{"formula": "tetragonal Sr3PtO4", "sg": "I4/mmm", "case": "at the lattice parameters of Ba3PtO4", "xc": "MACE-MPA-0 (machine-learned potential)", "remark": "without LO-TO splitting", "highest-frequency Γ mode without LO–TO splitting [cm-1]": 481}